| formula | symmetry | method | transverse speed of sound in a polycrystal [km/s] | elastic Debye temperature [K] |
|---|---|---|---|---|
| ScBiAl2O6 | #146 | PET-OMAD-S (machine-learned potential) | 3.796 | 576.4 |
| BiSb7 | R3m | PBEsol | 1.874 | 197.9 |